## C32H32N2O2 (space group P-1)
r2SCAN+rVV10 results
energy separation between the two highest valence bands: 0.55 eV

## K<sub>2</sub>Hf<sub>2</sub>S<sub>5</sub> (space group C2/c)
r2SCAN+rVV10 results
energy separation between the two highest valence bands: 0.00 eV

## K2As (space group R-3m)
r2SCAN+rVV10 results
energy separation between the two highest valence bands: 0.00 eV

## Mg<sub>2</sub>CdP<sub>2</sub> (space group P3m1)
DFT-r2SCAN results
energy separation between the two highest valence bands: 0.06 eV

## K<sub>2</sub>BeSi<sub>4</sub>O<sub>10</sub> (space group P2<sub>1</sub>/c)
DFT-r2SCAN results
energy separation between the two highest valence bands: 0.00 eV

## LaY<sub>3</sub>(BO<sub>3</sub>)<sub>4</sub> (space group R32)
DFT-r2SCAN results
energy separation between the two highest valence bands: 0.16 eV

## LaCoN<sub>3</sub> (space group P-1)
DFT-r2SCAN results
energy separation between the two highest valence bands: 0.32 eV

## C<sub>11</sub>H<sub>18</sub>N<sub>4</sub>O<sub>5</sub>SZn (space group P-1)
r2SCAN+rVV10 results
energy separation between the two highest valence bands: 0.05 eV